{"compound": "the Σ3 (552)/(112)[1-10] asymmetric tilt grain boundary in fcc Ir", "method": "RPBE", "remark": "the same calculation in r2SCAN missed its lab check", "grain boundary formation energy [J m⁻²]": 0.697}
{"compound": "asymmetric 46.4° grain boundary (12 -11 5)/(16 -3 -5) (Σ29) in bcc Mo", "method": "PBEsol", "remark": "not checked against measurements", "GBE [J m⁻²]": 2.13}
{"compound": "Σ53 (6-41)[11-2] symmetric tilt grain boundary in CsCl-type RuAl", "method": "RPBE", "remark": "not checked against measurements", "grain boundary formation energy [J m⁻²]": 1.561}
{"compound": "(112) TB in β-Ga2O3", "method": "HSE06", "remark": "not checked against measurements", "grain boundary formation energy [J m⁻²]": 1.337}
{"compound": "Σ13 (510)[001] symmetric tilt grain boundary in diamond-cubic Ge", "method": "r2SCAN", "remark": "not checked against measurements; may depend on the cell's size", "grain boundary formation energy [J m⁻²]": 0.614, "BFV (boundary free volume per unit area) [Å]": 0.18}
{"compound": "Σ19 (116)[1-10] symmetric tilt grain boundary in rock-salt TiN", "method": "PBEsol", "remark": "not checked against measurements", "grain boundary formation energy [J m⁻²]": 2.638}
{"compound": "asymmetric 48.9° grain boundary (1 -4 0)/(-10 -2 7) (Σ51) in fluorite AuAl2", "method": "RPBE", "remark": "not checked against measurements", "GBE [J m⁻²]": 0.87}
{"compound": "the Σ13 (431)[-111] symmetric tilt grain boundary in fcc Cu", "method": "RPBE", "remark": "the same calculation in r2SCAN missed its lab check", "grain boundary formation energy [J m⁻²]": 0.760}